rubidium titanyl phosphate in Pna2₁, H interstitial by DD-RSH-CAM => Ec − ε(0/+) 1.94 eV, ε(−/0) − Ev 6.75 eV, Ec − ε(−/0) 0.20 eV
n = 2 Ruddlesden–Popper Ti₂Sr₃O₇, Ti antisite on the Sr site, site 4e at 0 0 0.18 by DD-RSH-CAM (remark: further charges may be stable) => Ec − ε(+/2+) 0.89 eV
SrAs₂O₆ in P3̄1m, Ni substitutional on As by r2SCAN with HSE06 band edges => Ec − ε(3−/2−) 0.38 eV
beta-Li3TaO4 in C2/c, Ta on Li's site, site 8f at 0.04 0.1 0.13 by r2SCAN with HSE06 band edges (remark: further charges may be stable) => Ec − ε(4−/3−) 0.32 eV
Mg6ZrO8 in Fm-3m, Zr on Mg's site by r2SCAN with HSE06 band edges (remark: The perfect crystal gains by a distortion that a defect or a carrier set off in another calculation, so it is probably unstable at 0 K, and these numbers are for the undistorted form) => Ec − ε(2−/−) 0.03 eV
zinc-blende GeSi, Ga substitutional on Ge by hybrid DFT (HSE06) => Ec − ε(−/0) 1.07 eV
ZnCa₂N₂ in I4/mmm, native Ca interstitial by r2SCAN with HSE06 band edges (remark: further charges may be stable) => Ec − ε(0/+) 0.30 eV
CaHfTi2O7 in P-1, O vacancy, site 2i at 0.07 0.22 0.79 by DD-RSH-CAM (remark: further charges may be stable) => Ec − ε(+/2+) 1.07 eV
BeSeO₃·H₂O in P2₁2₁2₁, Cu substitutional on Be by hybrid DFT (HSE06) => Ec − ε(3−/2−) 0.02 eV
barium titanate in C222₁, Nb substitutional on Ti, site 4a at 0.03 0 0 by DD-RSH-CAM (remark: further charges may be stable) => Ec − ε(0/+) 0.39 eV
magnesium orthovanadate in R3̄m, Ni substitutional on Mg by r2SCAN with HSE06 band edges => Ec − ε(−/0) 0.55 eV
lithium niobite (LiNbO₂), vacancy on the O sublattice by DD-RSH-CAM => Ec − ε(2−/−) 0.30 eV
ZnCdO₂ in Pna2₁, vacancy on the O sublattice, site 4a at 0.06 0.61 0.36 by r2SCAN with HSE06 band edges (remark: further charges may be stable) => Ec − ε(0/2+) 0.27 eV
strontium titanate in P4mm, Ti antisite on the Sr site by r2SCAN with HSE06 band edges (remark: further charges may be stable; By its imaginary polar vibration the perfect crystal would distort at 0 K, and these numbers are for the undistorted form) => Ec − ε(+/2+) 0.66 eV
TiGeO₄ in Cmmm, Sb substitutional on Ge by r2SCAN with HSE06 band edges (remark: further charges may be stable) => Ec − ε(0/+) 0.13 eV
rubidium tungstate in C2/m, Sr substitutional on Rb, site 4i at 0.34 0 0.26 by hybrid DFT (HSE06) => Ec − ε(−/0) 0.01 eV